First-principles data

cubic ordered Mg$_{0.75}$Cd$_{0.25}$Po (space group P-43m) was studied in r2SCAN+rVV10, where its energy above the ground-state hull equals 3 meV/atom, its energy of cohesion equals 2.69 eV atom⁻¹, its crystal density equals 5.78 g cm⁻³ and its E$_{form}$ (SOC) equals -0.518 eV atom⁻¹.
orthorhombic YNbCo$_{2}$Sb$_{2}$ (space group Pmn2$_{1}$) was studied in GW (G0W0@r2SCAN), where its calculated band gap equals 1.07 eV.
Within r2SCAN meta-GGA, Ru-99 Mossbauer data on tetragonal Ru$_{2}$GaB$_{2}$ (space group I4/mmm) is found to have an isomeric shift of ruthenium referred to Ru metal of -0.23 mm/s, a nuclear quadrupole coupling constant of ruthenium of -0.57 mm/s, an electric field gradient V$_{zz}$ at Ru of -7.40 ×10²¹ V/m² and a (V$_{xx}$ − V$_{yy}$)/V$_{zz}$ at the Ru site of 0.00.
monoclinic K$_{3}$Tb(PO$_{4}$)$_{2}$ (space group P2$_{1}$/m) was studied in r2SCAN meta-GGA, where its bulk modulus divided by modulus of rigidity equals 1.80, its speed of sound (longitudinal) equals 5.17 km/s, its transverse speed of sound equals 2.92 km/s, its Debye sound velocity v$_{D}$ equals 3.25 km/s, its Debye characteristic temperature equals 402 K and its κ$_{min}$ equals 1.1 W/mK.
rhombohedral Ni$_{3}$Bi$_{2}$Se$_{2}$ (space group R-3m) was studied in r2SCAN meta-GGA, where its nearest-neighbour bond length d(Ni–Se) equals 2.28 Å and its nearest-neighbour bond length d(Ni–Bi) equals 2.82 Å.
triclinic KMo$_{2}$SbO$_{8}$ (space group P-1) was studied in r2SCAN meta-GGA, where its ΔH$_{f}$ equals -2.03 eV atom⁻¹.
trigonal Mn$_{2}$(OH)$_{2}$BrCl (space group P3m1) was studied in r2SCAN+U+rVV10 shifted to the HSE06 gap, where its n$_{∞}$ equals 1.87, its optical dielectric constant equals 3.49, its real part of the complex refractive index at 589 nm equals 1.90, its static electronic birefringence equals 0.012, its birefringence value (Δn) at λ = 589 nm equals 0.010 and its V-number equals 36.
orthorhombic Ba$_{2}$ScGaS$_{5}$ (space group Cmc2$_{1}$) was studied in r2SCAN+rVV10, where its bulk elastic modulus equals 50 GPa.